DFT results

Crystal & Case & Theory & Remark & Result \\
\hline
H/Si(100)-(2×1) at 1 ML coverage (one H on each dimerized Si) & band of the C-C stretch of CH bonded to two C and Ru (the lower in wavenumber of 2 such; one mode per cell) at the reacting site after the step Si-H* + RuCp2 → Si-Ru(C5H5)* + CpH, cell covering 1.2 square nanometres & DFT (PBEsol) & the product may have lower forms & mean bond length ⟨r⟩ of the stretching bonds 1.435 Å \\
C on O's site near the interface of amorphous Al2O3 on β-Ga2O3(-201) & 3.4 Å into the β-Ga2O3 from interface 1 & hybrid DFT (HSE06) & one site in one model; a metastable level; includes a wider rearrangement of the stack; an unsure charge correction; this method missed its lab check & Fermi-level position of the +3/+2 charge-state crossover above the β-Ga$_{2}$O$_{3}$ VBM 2.61 eV \\